Relaxed structures from a DFT study of an O vacancy near the interface of Al2O3 on Al0.25Ga0.75N(0001)

They can include metastable forms and reference structures, such as a clean host or a free molecule. Learned potentials proposed many of the starting structures, and made any amorphous part.

A periodic cell (Al71Ga56H4N75O78, charge -1, net moment 1 μB), relaxed in r2SCAN:
284
Lattice="11.4785 0 0 -0.4415 11.47 0 -0.3357 -0.4538 23.5157" pbc="T T T"
N 3.489 0.882 0.006
N 5.57 3.175 0.022
N 8.715 2.395 0.144
N 2.524 3.998 0.117
N 10.944 4.793 0.112
N 7.836 5.492 0.054
N 0.797 10.086 0.052
N 0.351 1.68 0.191
N 4.703 6.288 0.198
N 6.912 8.592 0.177
N 6.529 0.161 0.312
N 1.73 7.078 0.273
N 10.032 7.843 0.323
N 3.943 9.324 0.251
N 9.107 10.92 0.327
Al 5.168 1.456 0.727
Ga 2.176 2.175 0.725
Ga 7.342 3.718 0.688
Ga 10.469 3.002 0.751
Ga 4.316 4.46 0.769
Ga 1.214 5.251 0.81
Ga 9.562 5.997 0.813
Ga 6.533 6.761 0.781
Al 3.478 7.569 0.848
Ga 2.558 10.621 0.761
Ga 10.953 11.336 0.808
Al 8.275 0.717 0.882
Ga 0.348 8.35 0.853
Ga 8.658 9.09 0.903
Al 5.659 9.833 0.862
N 5.162 1.388 2.67
N 2.147 2.163 2.699
N 10.506 2.965 2.702
N 7.386 3.723 2.684
N 4.306 4.485 2.724
N 6.513 6.795 2.733
N 3.388 7.554 2.731
N 5.651 9.888 2.746
N 2.543 10.664 2.72
N 10.94 11.366 2.749
N 8.228 0.679 2.758
N 1.23 5.3 2.759
N 9.601 6.009 2.764
N 0.385 8.302 2.793
N 8.713 9.086 2.817
Al 6.492 0.178 3.345
Al 3.434 0.925 3.341
Ga 5.628 3.189 3.326
Ga 2.539 3.971 3.35
Ga 0.357 1.694 3.357
Ga 8.725 2.472 3.356
Ga 10.94 4.741 3.385
Ga 7.82 5.498 3.364
Ga 4.743 6.278 3.358
Al 1.674 7.04 3.38
Ga 10.06 7.802 3.388
Ga 6.941 8.575 3.413
Ga 3.859 9.358 3.353
Ga 0.801 10.11 3.403
Ga 9.154 10.888 3.396
N 6.511 0.168 5.245
N 3.398 0.883 5.26
N 0.305 1.715 5.316
N 8.776 2.47 5.316
N 5.636 3.208 5.285
N 2.539 3.97 5.303
N 10.92 4.698 5.346
N 7.8 5.54 5.318
N 4.788 6.308 5.313
N 1.658 7.027 5.275
N 10.028 7.832 5.339
N 3.831 9.377 5.302
N 9.164 10.831 5.348
N 6.979 8.555 5.365
N 0.822 10.118 5.351
Ga 8.276 0.674 5.928
Ga 5.168 1.422 5.907
Ga 2.092 2.184 5.949
Ga 7.407 3.727 5.923
Ga 4.313 4.504 5.903
Ga 9.598 6.018 5.925
Al 6.518 6.799 5.921
Ga 3.421 7.572 5.926
Ga 0.344 8.316 5.947
Al 8.726 9.079 5.935
Ga 5.618 9.858 5.93
Al 2.548 10.618 5.94
Ga 11.382 -0.089 5.963
Al 10.497 2.95 5.951
Ga 1.217 5.249 5.961
N 4.265 4.495 7.847
N 6.521 6.802 7.81
N 8.748 9.093 7.831
N 2.57 10.583 7.846
N -0.063 -0.057 7.924
N 8.275 0.699 7.889
N 5.153 1.439 7.86
N 2.054 2.218 7.931
N 10.49 2.895 7.863
N 7.433 3.693 7.88
N 1.25 5.218 7.939
N 9.61 6.003 7.87
N 3.426 7.611 7.872
N 0.348 8.301 7.898
N 5.565 9.862 7.883
Ga 5.621 3.231 8.444
Ga 6.956 8.614 8.443
Ga 6.492 0.181 8.503
Ga 3.391 0.905 8.514
Al 0.325 1.683 8.542
Al 8.741 2.44 8.468
Al 2.569 3.961 8.487
Ga 10.905 4.712 8.508
Ga 7.831 5.519 8.473
Ga 4.741 6.305 8.452
Ga 1.692 7.046 8.544
Ga 10.054 7.785 8.506
Al 3.844 9.337 8.524
Ga 0.8 10.084 8.539
Ga 9.188 10.881 8.499
N 8.769 2.458 10.356
N 5.6 3.26 10.386
N 2.655 3.966 10.402
N 7.806 5.535 10.429
N 4.767 6.278 10.367
N 6.936 8.703 10.38
N 3.843 9.355 10.429
N 9.209 10.885 10.45
N 6.453 0.192 10.466
N 3.365 0.868 10.488
N 0.298 1.678 10.496
N 10.868 4.684 10.485
N 1.696 7.014 10.507
N 10.051 7.754 10.457
N 0.837 10.037 10.507
Ga 7.399 3.712 10.919
Ga 1.232 5.191 10.889
Ga 5.121 1.501 11.02
Al 10.451 2.922 11.045
Al 4.385 4.559 10.99
Ga 6.499 6.874 10.953
Ga 8.746 9.108 10.991
Al 5.574 9.896 10.988
Ga 8.268 0.675 11.067
Ga 2.084 2.213 11.056
Ga 0.339 8.241 11.129
Al 2.548 10.567 11.106
Ga -0.064 -0.184 11.177
Ga 9.538 6.001 11.164
Ga 3.496 7.521 11.3
H 8.284 0.685 12.603
O 1.149 4.965 12.725
O 6.599 7.416 12.725
O 5.328 9.952 12.746
O 7.334 3.373 12.76
O 4.749 4.785 12.763
O 9.075 8.984 12.824
O 4.747 2.008 12.851
O 10.406 2.961 12.88
O 2.565 10.769 12.901
O 1.873 2.395 12.994
O 8.985 6.113 13.01
O 0.215 7.884 13.049
O -0.258 10.749 12.999
Al 8.189 7.66 13.548
Al 5.686 3.392 13.634
Al 3.971 6.196 13.616
Al 8.759 2.856 13.749
Al 0.523 3.534 13.655
Al 0.823 6.372 13.754
Al 5.47 8.445 13.765
Al 4.125 10.807 13.848
Al 10.586 9.21 13.932
Al 3.33 2.154 13.974
Al 1.143 11.152 14.168
O 8.711 1.286 14.629
O -0.374 5.369 14.593
O 2.433 6.269 14.576
O 5.587 0.4 14.836
O 4.161 3.487 14.845
Al 9.328 5.708 14.79
O 5.082 6.899 14.788
O 7.008 8.611 14.777
O 4.235 9.341 14.849
O 3.157 0.646 14.962
O 9.575 7.604 14.991
O 0.477 0.812 15.07
O 6.701 2.911 15.09
O 9.02 3.964 15.054
O 0.754 9.652 15.113
O 9.504 10.206 15.13
Al 10.199 0.461 15.247
O 0.866 3.366 15.394
Al 7.074 1.097 15.45
O 7.487 5.853 15.523
Al 8.05 9.565 15.885
Al 6.512 7.253 15.999
Al 7.493 4.139 16.185
Al -0.11 4.755 16.314
Al 4.546 0.765 16.364
Al 2.373 6.37 16.36
O 7.292 11.023 16.436
Al 4.023 9.046 16.546
Al 0.567 1.944 16.558
Al 4.344 3.858 16.572
O 2.519 8.114 16.712
O 10.324 1.294 16.774
O 9.744 5.697 16.815
O 0.757 6.164 16.824
Al 0.987 9.114 16.762
Al 9.648 7.473 16.912
O 7.984 8.169 16.992
O 6.17 1.356 17.055
O 3.815 2.262 17.131
O 5.923 4.416 17.224
O 3.27 5.132 17.24
O 5.297 7.932 17.189
O 10.802 8.785 17.293
O 3.97 10.669 17.296
O -0.199 3.426 17.541
O 8.491 3.705 17.663
Al 9.622 2.394 17.948
Al 7.174 0.303 17.954
O 1.514 1.327 17.992
O 1.567 9.809 18.348
Al 9.074 5.251 18.555
O 8.499 1.125 18.66
Al 3.273 2.238 18.818
O 9.723 7.129 18.86
Al 5.063 7.579 18.925
Al 10.273 9.211 18.976
Al 1.524 -0.083 19.095
Al 5.884 4.543 19.051
O 5.906 10.712 19.095
O 2.107 3.606 19.176
Al 2.916 5.232 19.223
O 3.742 8.732 19.235
O 8.676 10.027 19.185
Al 4.09 10.572 19.219
O -0.632 10.925 19.174
Al 0.282 3.382 19.328
O 4.639 5.917 19.273
O 1.676 6.567 19.338
O 3.402 0.523 19.461
O 10.574 2.069 19.474
O 4.788 3.184 19.522
O 10.642 4.855 19.476
Al 1.944 8.37 19.514
Al 9.856 0.402 19.566
O 7.522 5.128 19.564
Al -0.188 6.581 19.695
Al 7.111 9.598 19.716
O 6.491 8.008 19.784
O 0.12 8.433 19.945
O 1.582 -0.35 21.008
O 6.709 1.993 21.202
O 0.546 3.545 21.203
O 3.036 5.04 21.157
O 3.98 10.523 21.182
O 9.289 0.524 21.285
O 2.05 8.584 21.332
O 3.387 2.204 21.409
Al 5.219 2.847 21.42
O 5.782 4.678 21.401
O 8.929 3.765 21.458
Al 7.582 5.045 21.513
O 10.807 6.288 21.452
O 7.232 9.669 21.484
Al 3.176 0.374 21.551
O 8.01 6.842 21.591
O 4.814 7.553 21.579
O 10.01 9.194 21.603
Al 0.47 9.514 21.626
Al 10.585 4.464 21.723
Al 8.324 2.035 21.768
Al 2.232 3.561 21.759
Al 6.615 7.988 21.753
Al 4.456 5.809 21.853
Al 3.666 8.917 21.908
Al 9.617 7.458 22.016
Al 8.74 10.393 22.028
H 0.01 1.201 22.685
H 6.222 -0.311 22.802
H 1.359 6.644 22.768

A periodic cell (Al71Ga56H4N75O78), relaxed in r2SCAN:
284
Lattice="11.4785 0 0 -0.4415 11.47 0 -0.3357 -0.4538 23.5157" pbc="T T T"
N 3.488 0.884 0.015
N 5.572 3.176 0.037
N 2.526 3.999 0.123
N 10.945 4.792 0.115
N 7.838 5.493 0.064
N 0.798 10.088 0.06
N 0.352 1.68 0.199
N 8.718 2.396 0.151
N 4.705 6.288 0.205
N 6.914 8.591 0.183
N 6.531 0.161 0.318
N 1.729 7.078 0.279
N 10.034 7.842 0.329
N 3.943 9.325 0.255
N 9.109 10.92 0.331
Al 5.17 1.456 0.731
Ga 2.178 2.177 0.727
Ga 7.343 3.718 0.69
Ga 10.47 3.003 0.753
Ga 4.318 4.461 0.772
Ga 1.215 5.251 0.81
Ga 9.564 5.997 0.814
Ga 6.534 6.761 0.783
Al 3.48 7.57 0.85
Ga 2.561 10.621 0.762
Ga 10.952 11.336 0.81
Al 8.277 0.717 0.884
Ga 0.349 8.35 0.855
Ga 8.659 9.09 0.904
Al 5.66 9.834 0.863
N 5.163 1.389 2.675
N 2.147 2.164 2.702
N 10.507 2.966 2.706
N 7.389 3.723 2.689
N 4.308 4.486 2.729
N 6.515 6.795 2.737
N 3.389 7.555 2.735
N 5.652 9.888 2.749
N 2.544 10.664 2.722
N 8.231 0.679 2.762
N 1.231 5.299 2.76
N 9.604 6.009 2.766
N 0.386 8.302 2.795
N 8.715 9.086 2.82
N 10.942 11.366 2.752
Al 6.494 0.178 3.346
Al 3.435 0.926 3.342
Ga 5.63 3.19 3.326
Ga 2.541 3.971 3.35
Ga 0.358 1.694 3.357
Ga 8.726 2.472 3.357
Ga 10.942 4.742 3.385
Ga 7.822 5.499 3.363
Ga 4.744 6.279 3.357
Al 1.675 7.04 3.38
Ga 10.061 7.802 3.387
Ga 6.942 8.575 3.413
Ga 3.861 9.359 3.353
Ga 0.802 10.11 3.403
Ga 9.155 10.888 3.396
N 6.512 0.169 5.247
N 3.397 0.885 5.26
N 0.306 1.716 5.315
N 8.776 2.471 5.316
N 5.636 3.209 5.284
N 2.538 3.97 5.302
N 10.921 4.7 5.345
N 7.802 5.54 5.316
N 4.788 6.309 5.312
N 1.658 7.028 5.275
N 10.028 7.832 5.337
N 3.831 9.378 5.301
N 0.821 10.119 5.35
N 9.165 10.833 5.347
N 6.98 8.556 5.363
Ga 8.277 0.674 5.927
Ga 5.168 1.424 5.907
Ga 2.093 2.184 5.949
Ga 7.408 3.728 5.922
Ga 4.313 4.505 5.902
Ga 9.598 6.019 5.924
Al 6.519 6.8 5.919
Ga 3.422 7.573 5.925
Ga 0.344 8.316 5.946
Al 8.727 9.08 5.933
Ga 5.618 9.859 5.928
Al 2.549 10.619 5.94
Ga 11.384 -0.089 5.962
Al 10.498 2.952 5.951
Ga 1.217 5.25 5.961
N 4.266 4.495 7.843
N 6.523 6.803 7.807
N 8.749 9.094 7.828
N 2.569 10.585 7.844
N -0.063 -0.057 7.92
N 8.277 0.7 7.886
N 5.154 1.44 7.856
N 2.056 2.218 7.927
N 10.492 2.897 7.862
N 7.434 3.694 7.876
N 1.249 5.218 7.935
N 9.61 6.004 7.866
N 3.427 7.61 7.868
N 0.348 8.302 7.893
N 5.567 9.862 7.878
Ga 5.621 3.232 8.443
Ga 6.957 8.614 8.442
Ga 6.493 0.181 8.501
Ga 3.392 0.906 8.513
Al 0.327 1.683 8.542
Al 8.742 2.442 8.467
Al 2.57 3.962 8.485
Ga 10.904 4.714 8.507
Ga 7.83 5.52 8.472
Ga 4.743 6.306 8.451
Ga 1.692 7.048 8.54
Ga 10.054 7.786 8.504
Al 3.844 9.337 8.523
Ga 0.801 10.085 8.537
Ga 9.189 10.881 8.499
N 8.769 2.459 10.353
N 5.6 3.261 10.381
N 2.653 3.967 10.397
N 7.806 5.536 10.425
N 4.767 6.279 10.364
N 6.938 8.703 10.376
N 3.843 9.355 10.424
N 9.208 10.886 10.446
N 6.453 0.193 10.461
N 3.365 0.87 10.483
N 0.299 1.678 10.493
N 10.868 4.687 10.48
N 1.694 7.016 10.499
N 10.052 7.756 10.452
N 0.836 10.038 10.501
Ga 7.399 3.712 10.918
Ga 1.232 5.194 10.889
Ga 5.122 1.502 11.019
Al 10.452 2.923 11.046
Al 4.385 4.56 10.989
Ga 6.498 6.875 10.953
Ga 8.746 9.11 10.991
Al 5.574 9.896 10.987
Ga 8.267 0.677 11.067
Ga 2.085 2.215 11.057
Ga 0.34 8.242 11.127
Al 2.548 10.567 11.104
Ga -0.064 -0.184 11.176
Ga 9.537 6.004 11.161
Ga 3.494 7.521 11.299
H 8.286 0.681 12.602
O 1.149 4.968 12.722
O 6.603 7.42 12.722
O 5.326 9.954 12.743
O 4.747 2.006 12.844
O 7.336 3.373 12.755
O 4.75 4.784 12.759
O 9.079 8.984 12.82
O 10.406 2.965 12.876
O 2.565 10.769 12.895
O 1.874 2.399 12.989
O 8.993 6.114 13.002
O 0.217 7.883 13.04
O -0.256 10.75 12.993
Al 8.193 7.661 13.547
Al 5.689 3.389 13.633
Al 3.974 6.194 13.616
Al 0.521 3.541 13.658
Al 8.758 2.855 13.751
Al 0.826 6.375 13.755
Al 5.475 8.451 13.767
Al 4.123 10.811 13.849
Al 10.588 9.21 13.933
Al 3.331 2.154 13.972
Al 1.145 11.15 14.167
O 8.717 1.285 14.627
O -0.369 5.367 14.59
O 2.436 6.27 14.575
O 5.592 0.401 14.835
O 4.166 3.485 14.842
Al 9.333 5.708 14.787
O 5.086 6.903 14.783
O 7.014 8.612 14.776
O 4.238 9.344 14.848
O 3.163 0.641 14.955
O 9.582 7.602 14.986
O 0.482 0.81 15.073
O 6.71 2.91 15.085
O 9.026 3.965 15.053
O 0.754 9.647 15.108
O 9.507 10.205 15.129
Al 10.203 0.46 15.251
O 0.869 3.366 15.395
Al 7.08 1.096 15.451
O 7.491 5.855 15.517
Al 8.054 9.567 15.886
Al 6.517 7.254 15.998
Al 7.499 4.14 16.182
Al -0.107 4.757 16.317
Al 4.553 0.766 16.363
Al 2.376 6.373 16.361
O 7.298 11.025 16.439
Al 4.027 9.048 16.545
Al 0.57 1.946 16.561
Al 4.345 3.859 16.569
O 2.524 8.116 16.714
O 10.328 1.295 16.777
O 9.747 5.696 16.816
O 0.757 6.171 16.82
Al 0.989 9.113 16.761
Al 9.652 7.473 16.912
O 7.989 8.169 16.991
O 6.174 1.358 17.055
O 3.816 2.262 17.128
O 5.925 4.419 17.219
O 3.269 5.131 17.242
O 5.3 7.932 17.189
O 10.804 8.786 17.294
O 3.972 10.67 17.299
O -0.195 3.429 17.546
O 8.492 3.706 17.665
Al 7.176 0.306 17.956
O 1.52 1.332 17.999
Al 9.623 2.395 17.951
O 1.568 9.809 18.351
Al 9.076 5.25 18.558
O 8.501 1.125 18.665
Al 3.267 2.235 18.811
O 9.726 7.126 18.863
Al 5.065 7.579 18.925
Al 5.885 4.542 19.043
Al 10.277 9.214 18.974
Al 1.526 -0.083 19.099
O 5.907 10.713 19.099
O 2.109 3.606 19.188
Al 2.918 5.234 19.225
O 3.744 8.732 19.244
O 8.68 10.026 19.198
Al 4.091 10.572 19.221
O -0.63 10.927 19.178
Al 0.284 3.38 19.333
O 4.641 5.917 19.278
O 1.676 6.568 19.341
O 3.402 0.524 19.47
O 10.574 2.071 19.479
O 4.79 3.184 19.524
O 10.641 4.852 19.491
Al 1.945 8.371 19.517
Al 9.857 0.403 19.571
O 7.521 5.125 19.568
Al -0.187 6.582 19.7
Al 7.111 9.599 19.72
O 6.49 8.009 19.791
O 0.119 8.436 19.952
O 1.582 -0.348 21.017
O 6.707 1.99 21.216
O 0.548 3.539 21.212
O 3.036 5.044 21.165
O 3.981 10.525 21.191
O 9.293 0.526 21.293
O 2.048 8.583 21.338
O 3.394 2.206 21.422
Al 5.219 2.849 21.415
O 5.782 4.677 21.415
O 8.927 3.765 21.467
Al 7.58 5.043 21.512
O 10.811 6.29 21.46
O 7.232 9.669 21.49
Al 3.178 0.375 21.552
O 8.01 6.84 21.599
O 4.816 7.553 21.59
O 10.013 9.194 21.616
Al 0.471 9.514 21.627
Al 10.586 4.464 21.717
Al 8.325 2.035 21.771
Al 2.235 3.562 21.759
Al 6.616 7.988 21.754
Al 4.458 5.809 21.856
Al 3.666 8.917 21.908
Al 9.618 7.458 22.019
Al 8.741 10.393 22.029
H 0.011 1.203 22.693
H 6.224 -0.31 22.807
H 1.359 6.645 22.774

A periodic cell (Al71Ga56H4N75O78, charge +1, net moment 1 μB), relaxed in r2SCAN:
284
Lattice="11.4785 0 0 -0.4415 11.47 0 -0.3357 -0.4538 23.5157" pbc="T T T"
N 3.486 0.888 0.017
N 5.571 3.181 0.034
N 2.523 4.001 0.128
N 10.944 4.796 0.119
N 7.835 5.497 0.062
N 0.795 10.093 0.061
N 0.35 1.684 0.2
N 8.715 2.4 0.152
N 4.706 6.292 0.199
N 6.912 8.596 0.183
N 6.528 0.166 0.318
N 1.728 7.082 0.279
N 10.033 7.845 0.328
N 3.939 9.33 0.255
N 9.106 10.924 0.332
Al 5.169 1.461 0.73
Ga 2.175 2.18 0.729
Ga 7.342 3.722 0.69
Ga 10.467 3.006 0.753
Ga 4.317 4.466 0.77
Ga 1.214 5.256 0.812
Ga 9.563 6.001 0.812
Ga 6.533 6.766 0.782
Al 3.48 7.574 0.847
Ga 2.558 10.625 0.764
Ga 10.949 11.341 0.809
Al 8.275 0.721 0.884
Ga 0.348 8.354 0.853
Ga 8.658 9.094 0.903
Al 5.657 9.838 0.862
N 5.165 1.395 2.676
N 2.148 2.169 2.704
N 10.508 2.969 2.707
N 7.39 3.727 2.691
N 4.31 4.491 2.73
N 6.515 6.799 2.738
N 3.391 7.559 2.735
N 5.653 9.893 2.75
N 2.546 10.669 2.725
N 8.232 0.684 2.763
N 1.233 5.304 2.763
N 9.604 6.013 2.766
N 0.387 8.307 2.794
N 8.716 9.091 2.819
N 10.942 11.371 2.752
Al 6.495 0.184 3.343
Al 3.438 0.932 3.34
Ga 5.631 3.194 3.325
Ga 2.543 3.976 3.346
Ga 0.359 1.698 3.354
Ga 8.728 2.476 3.355
Ga 10.943 4.747 3.379
Ga 7.824 5.503 3.36
Ga 4.746 6.284 3.354
Al 1.676 7.045 3.377
Ga 10.062 7.807 3.381
Ga 6.943 8.58 3.409
Ga 3.863 9.364 3.35
Ga 0.802 10.115 3.397
Ga 9.156 10.892 3.392
N 6.516 0.176 5.247
N 3.404 0.895 5.26
N 0.313 1.721 5.314
N 8.781 2.474 5.318
N 5.641 3.213 5.289
N 2.545 3.976 5.303
N 10.926 4.705 5.341
N 7.806 5.544 5.319
N 4.791 6.314 5.315
N 1.662 7.035 5.277
N 10.032 7.837 5.334
N 3.837 9.386 5.305
N 0.824 10.126 5.346
N 9.169 10.837 5.347
N 6.984 8.561 5.364
Ga 8.281 0.677 5.923
Ga 5.174 1.428 5.906
Ga 2.099 2.191 5.943
Al 10.505 2.957 5.943
Ga 7.413 3.732 5.917
Ga 4.319 4.509 5.897
Ga 1.221 5.254 5.947
Ga 9.605 6.025 5.916
Al 6.524 6.805 5.913
Ga 3.426 7.58 5.915
Ga 0.344 8.326 5.934
Al 8.732 9.084 5.928
Ga 5.628 9.867 5.92
Al 2.549 10.631 5.928
Ga 11.387 -0.083 5.956
N 4.277 4.502 7.849
N 6.527 6.806 7.808
N 8.754 9.094 7.827
N 2.57 10.605 7.835
N -0.056 -0.053 7.918
N 8.283 0.699 7.887
N 5.164 1.443 7.866
N 2.066 2.227 7.929
N 10.506 2.903 7.856
N 7.443 3.696 7.878
N 1.256 5.223 7.929
N 9.621 6.01 7.864
N 3.431 7.623 7.873
N 0.348 8.316 7.887
N 5.583 9.872 7.878
Al 8.759 2.44 8.448
Ga 5.632 3.234 8.438
Ga 4.75 6.312 8.429
Ga 6.966 8.616 8.438
Ga 6.504 0.187 8.51
Ga 3.399 0.919 8.513
Al 0.338 1.686 8.532
Al 2.577 3.97 8.479
Ga 10.913 4.718 8.499
Ga 7.843 5.525 8.457
Ga 1.68 7.053 8.501
Ga 10.06 7.791 8.501
Al 3.852 9.371 8.479
Ga 0.809 10.094 8.532
Ga 9.198 10.88 8.491
N 8.798 2.452 10.333
N 5.617 3.267 10.39
N 2.666 3.983 10.396
N 7.817 5.535 10.413
N 4.762 6.298 10.373
N 6.947 8.688 10.378
N 3.851 9.411 10.385
N 9.22 10.878 10.442
N 6.463 0.194 10.494
N 3.373 0.892 10.499
N 0.317 1.679 10.486
N 10.885 4.692 10.48
N 1.681 7.028 10.477
N 10.062 7.755 10.455
N 0.853 10.046 10.505
Ga 7.437 3.706 10.87
Ga 1.242 5.201 10.889
Ga 5.124 1.512 11.03
Al 10.477 2.924 11.027
Al 4.393 4.567 10.978
Ga 6.514 6.864 10.956
Ga 8.755 9.105 10.994
Al 5.598 9.882 10.983
Ga 8.295 0.677 11.059
Ga 2.089 2.235 11.06
Ga 3.467 7.592 11.065
Ga 0.337 8.258 11.136
Al 2.55 10.599 11.119
Ga -0.056 -0.18 11.171
Ga 9.549 6.002 11.162
H 8.363 0.696 12.595
O 7.423 3.325 12.714
O 4.835 4.76 12.731
O 1.199 5.002 12.727
O 6.599 7.328 12.736
O 5.334 9.807 12.733
O 9.071 8.961 12.825
O 4.733 2.078 12.897
O 10.444 2.961 12.86
O 2.604 10.788 12.929
O 1.88 2.456 12.984
O 9.006 6.087 13
O -0.238 10.745 12.983
O 0.237 7.889 13.056
Al 5.823 3.371 13.514
Al 8.195 7.625 13.555
Al 8.832 2.814 13.717
Al 0.52 3.586 13.67
Al 0.835 6.381 13.779
Al 5.45 8.28 13.786
Al 4.178 10.671 13.815
Al 10.589 9.218 13.93
Al 3.306 2.257 14.007
Al 4.016 5.566 14.108
Al 1.58 -0.269 14.181
O 8.67 1.278 14.634
O -0.368 5.316 14.567
O 2.432 6.236 14.633
O 5.538 0.342 14.798
Al 9.325 5.673 14.796
O 5.084 6.748 14.83
O 6.985 8.538 14.784
O 4.232 9.227 14.841
O 4.003 3.83 14.857
O 0.421 0.833 15.04
O 3.085 0.793 15.013
O 8.988 3.92 15.032
O 9.588 7.576 14.984
O 6.574 2.919 15.078
O 0.761 9.697 15.121
O 9.482 10.188 15.117
Al 10.16 0.444 15.267
Al 7.026 1.061 15.421
O 0.896 3.369 15.402
O 7.497 5.821 15.508
Al 8.032 9.527 15.874
Al 6.537 7.207 16.049
Al 7.47 4.115 16.176
Al 4.498 0.759 16.34
Al -0.113 4.74 16.322
Al 2.321 6.404 16.429
O 7.264 10.991 16.408
Al 0.558 1.939 16.548
Al 4.336 3.918 16.645
Al 4.017 9.026 16.559
O 2.489 8.136 16.731
O 10.313 1.278 16.785
O 9.733 5.664 16.787
O 0.694 6.192 16.816
Al 0.974 9.161 16.774
Al 9.672 7.45 16.911
O 6.145 1.328 17.014
O 7.99 8.132 16.987
O 3.824 2.303 17.097
O 5.922 4.456 17.247
O 5.289 7.908 17.196
O 3.243 5.177 17.292
O 10.791 8.8 17.286
O 3.941 10.663 17.268
O -0.209 3.413 17.535
O 8.47 3.692 17.652
Al 7.157 0.287 17.928
Al 9.602 2.384 17.947
O 1.523 1.333 17.979
O 1.556 9.828 18.365
Al 9.07 5.237 18.549
O 8.476 1.111 18.645
Al 3.257 2.242 18.792
O 9.726 7.103 18.831
Al 5.054 7.581 18.943
Al 10.269 9.228 18.967
Al 1.514 -0.066 19.106
Al 5.883 4.554 19.092
O 5.886 10.705 19.076
O 2.096 3.606 19.181
O 3.729 8.735 19.229
O 8.667 10.023 19.186
Al 4.071 10.575 19.215
O -0.642 10.939 19.177
Al 0.269 3.373 19.331
Al 2.906 5.237 19.261
O 4.632 5.923 19.312
O 1.665 6.572 19.337
O 3.398 0.537 19.451
O 10.55 2.069 19.473
O 4.773 3.19 19.512
O 10.638 4.845 19.475
Al 1.928 8.377 19.518
Al 9.835 0.401 19.565
O 7.531 5.125 19.573
Al -0.199 6.577 19.693
Al 7.097 9.608 19.721
O 6.486 8.014 19.791
O 0.101 8.434 19.942
O 1.575 -0.335 21.016
O 6.702 1.994 21.209
O 0.54 3.534 21.21
O 3.024 5.043 21.174
O 3.966 10.529 21.18
O 9.279 0.527 21.288
O 2.036 8.592 21.334
O 3.39 2.207 21.425
Al 5.212 2.845 21.423
O 5.781 4.677 21.395
O 8.926 3.765 21.47
Al 7.585 5.048 21.518
O 10.798 6.285 21.451
O 7.222 9.678 21.49
Al 3.172 0.381 21.559
O 8.006 6.847 21.599
O 4.808 7.562 21.586
O 10.007 9.2 21.615
Al 0.461 9.525 21.63
Al 10.583 4.462 21.725
Al 8.318 2.038 21.772
Al 2.226 3.556 21.767
Al 4.456 5.814 21.849
Al 6.611 7.995 21.756
Al 3.655 8.924 21.909
Al 9.615 7.462 22.019
Al 8.733 10.397 22.031
H 0.01 1.208 22.694
H 6.223 -0.305 22.807
H 1.357 6.647 22.774
